First-principles data

With GW (G0W0 from HSE06), we obtain for Tl3PmSe3 [P21/m] (remark: 4f levels left out) a theoretical band gap of 1.94 eV.
With r2SCAN+rVV10, we obtain for a (11-20) slab of InAsTe3 [No. 160] a surface energy of 0.40 J/m².